Computed values

Calculations on CoAl [Cm] with PBEsol yield an electronic density of states near the Fermi level (within about 0.2 eV) of 0.853 states/eV per atom, a spin polarization ratio near the Fermi energy of -23.48 % and a largest on-site spin moment of 0.492 Bohr magnetons.

Calculations on PdNiGe$_2$ [Pmn2$_1$] ([100]–[001] shear strain: +1.8%) with PBE yield an electronic density of states near the Fermi level (within about 0.2 eV) of 0.309 states/eV per atom.

Calculations on TiMoCN [P3m1] (uniaxial strain ∥ [0001]: +1%, transverse dimensions constant) with SCAN yield an electronic density of states near the Fermi level (within about 0.2 eV) of 0.885 states/eV per atom and a Fermi-surface average of v$_F$ of 2.648 10⁵ m/s.

With r²SCAN, we obtain for La$_2$CoSnO$_6$ [Fm$\bar{3}$m] (under an applied pressure of 10 GPa) an electronic density of states near the Fermi level (within about 0.2 eV) of 0.574 states/eV per atom, a spin polarization ratio near the Fermi energy of -82.82 % and a largest on-site spin moment of 2.412 Bohr magnetons.